ωB97X-D3(BJ) gives gaseous Mn2(CO)10⁺ (doublet, rearranged, cation of: dimanganese decacarbonyl) a Hirshfeld (stockholder) charge of each Mn atom of -0.02 e and an integrated spin density on each Mn atom (Hirshfeld partitioning) of 0.34.